First-principles data

monoclinic RuCoNi2 (space group Cc), +2.4% uniaxial strain along [100], other dimensions held by PBE => magnetic moment 0.79 μB per atom
tetragonal La2TiGaO6 (space group P4/mmm), at 15 GPa by r2SCAN+D3(BJ)-ATM => magnetic moment 0.07 μB per atom